Calculated properties

When Cr2TiNbN4 [P2/m] (spins parallel) is calculated with DFT (PBEsol), the net spin moment is 0.4 Bohr magnetons per atom.
We ran DFT (LDA) on Co₃NiCu₂ [P4mm, #99] and found that its net spin moment is 0.9 Bohr magnetons per atom.